First-principles data

We ran hybrid DFT (HSE06) on K$_{6}$Mg$_{3}$As$_{4}$S$_{12}$ (P-43m) and found that its computed band-gap energy is 2.64 eV.

When K$_{8}$Bi$_{3}$Ta$_{5}$O$_{24}$ (Pm-3m) is calculated with G0W0 with spin-orbit coupling, the computed band-gap energy is 2.62 eV.

When BaSrMgP$_{2}$ (Cmc2$_{1}$) is calculated with hybrid DFT (HSE06), the computed band-gap energy is 1.80 eV.

When Ba$_{6}$ZrO$_{8}$ (Fm-3m) is calculated with hybrid DFT (HSE06), the computed band-gap energy is 4.00 eV.